We ran DFT-r2SCAN on IrB (Cmcm) and found that its share of sunlight that a flat surface absorbs is 54 %, its plasmonic quality −ε1/ε2 at 633 nm is 0.00, its reflectance at 633 nm is 47 %, its transmittance of daylight through a film 10 nm thick is 23 %, its contrast of the reflectance between polarisations at 633 nm is 9 points and its mean ε2 of the transitions between bands from 800 to 2500 nm is 7.4.
When cubic HgCaLi₂ (Fm3̄m) is calculated with r2SCAN+rVV10, the share of sunlight that a flat surface absorbs is 40 %, the plasmonic quality −ε1/ε2 at 555 nm is 0.69, the reflectance at 555 nm is 55 %, the transmittance of daylight through a film 10 nm thick is 47 %, the contrast of the reflectance between polarisations at 555 nm is 0 points and the ratio of the second-greatest to the greatest of the three principal plasma energies is 1.
We ran DFT-r2SCAN on SrCu2In (R-3m) and found that its share of sunlight that a flat surface absorbs is 35 %, its plasmonic quality −ε1/ε2 at 555 nm is 0.64, its reflectance at 555 nm is 53 %, its transmittance of daylight through a film 10 nm thick is 51 %, its contrast of the reflectance between polarisations at 555 nm is 25 points and its ratio of the second-greatest to the greatest of the three principal plasma energies is 1.
We ran DFT-r2SCAN on monoclinic Nb₁₀Ba₃O₂₀ (P2/m) and found that its share of sunlight that a flat surface absorbs is 68 %, its transmittance of daylight through a film 200 nm thick is 0.0 %, its ratio of the second-greatest to the greatest of the three principal plasma energies is 0.53, its reflectance at 555 nm is 30 %, its plasmonic quality −ε1/ε2 at 555 nm is 0.00 and its contrast of the reflectance between polarisations at 555 nm is 5 points.
When ScNi2Si2 (I4/mmm) is calculated with DFT-r2SCAN, the share of sunlight that a flat surface absorbs is 42 %, the plasmonic quality −ε1/ε2 at 633 nm is 0.09, the reflectance at 633 nm is 48 %, the contrast of the reflectance between polarisations at 633 nm is 11 points and the ratio of the second-greatest to the greatest of the three principal plasma energies is 0.72.
We ran DFT-r2SCAN on Ca3Al4Si4 (Immm) and found that its share of sunlight that a flat surface absorbs is 34 %, its plasmonic quality −ε1/ε2 at 300 nm is 0.81, its reflectance at 300 nm is 64 %, its transmittance of daylight through a film 10 nm thick is 21 % and its contrast of the reflectance between polarisations at 300 nm is 12 points.
When ZrNi2P2 (I4/mmm) is calculated with DFT-r2SCAN, the share of sunlight that a flat surface absorbs is 43 %, the plasmonic quality −ε1/ε2 at 633 nm is 0.00, the reflectance at 633 nm is 53 %, the contrast of the reflectance between polarisations at 633 nm is 7 points and the ratio of the second-greatest to the greatest of the three principal plasma energies is 1.
We ran DFT-r2SCAN on ZrTa2AlC2 (P63/mmc) and found that its share of sunlight that a flat surface absorbs is 47 %, its plasmonic quality −ε1/ε2 at 633 nm is 0.00, its reflectance at 633 nm is 51 %, its contrast of the reflectance between polarisations at 633 nm is 3 points and its ratio of the second-greatest to the greatest of the three principal plasma energies is 1.
When orthorhombic AuLi₇K₂ (Amm2) is calculated with DFT-r2SCAN, the share of sunlight that a flat surface absorbs is 16 %, the plasmonic quality −ε1/ε2 at 555 nm is 3.87, the reflectance at 555 nm is 86 %, the transmittance of daylight through a film 10 nm thick is 72 % and the contrast of the reflectance between polarisations at 555 nm is 9 points.
When rhombohedral Be₂Zr₃C₄ (R3̄m) is calculated with r2SCAN+rVV10, the share of sunlight that a flat surface absorbs is 56 %, the plasmonic quality −ε1/ε2 at 633 nm is 0.00 and the reflectance at 633 nm is 39 %.
We ran DFT-r2SCAN on κ-Co3AlC (Pm-3m) and found that its share of sunlight that a flat surface absorbs is 51 %, its plasmonic quality −ε1/ε2 at 633 nm is 0.00, its reflectance at 633 nm is 56 %, its transmittance of daylight through a film 10 nm thick is 25 % and its contrast of the reflectance between polarisations at 633 nm is 0 points.
When orthorhombic Hf₃CBi (Cmcm) is calculated with DFT-r2SCAN, the share of sunlight that a flat surface absorbs is 48 %, the plasmonic quality −ε1/ε2 at 633 nm is 0.00, the reflectance at 633 nm is 49 % and the share of daylight that a film 10 nm thick passes is 33 %.
When orthorhombic PdMgCa (Pnma) is calculated with DFT-r2SCAN, the share of sunlight that a flat surface absorbs is 30 %, the plasmonic quality −ε1/ε2 at 350 nm is 0.63, the reflectance at 350 nm is 49 %, the transmittance of daylight through a film 10 nm thick is 40 %, the contrast of the reflectance between polarisations at 350 nm is 2 points and the ratio of the second-greatest to the greatest of the three principal plasma energies is 0.94.
When trigonal BiLiSb₂ (P3̄m1) is calculated with DFT-r2SCAN, the share of sunlight that a flat surface absorbs is 5 %, the plasmonic quality −ε1/ε2 at 350 nm is 6.35, the reflectance at 350 nm is 90 %, the transmittance of daylight through a film 10 nm thick is 31 % and the contrast of the reflectance between polarisations at 350 nm is 1 points.
We ran DFT-r2SCAN on LuPd2Al (Fm-3m) and found that its share of sunlight that a flat surface absorbs is 31 %, its plasmonic quality −ε1/ε2 at 633 nm is 1.71, its reflectance at 633 nm is 75 % and its transmittance of daylight through a film 10 nm thick is 55 %.
When Ti₂CF₂ MXene is calculated with r2SCAN+rVV10, the share of sunlight that a flat surface absorbs is 46 %, the plasmonic quality −ε1/ε2 at 633 nm is 0.00 and the reflectance at 633 nm is 48 %.